First-principles data

Au3Ti6N4 [P3m1] was studied in r²SCAN, where its density equals 9.53 g/cm³, its energy above competing phases equals 105 meV/atom, its cohesive energy equals 5.72 eV/atom and its states at Fermi level equals 0.53 per eV per atom.
Within r²SCAN0, Sr16AuZr7O30(O2) [P1] is found to have a volume of 15.3 Å³/atom.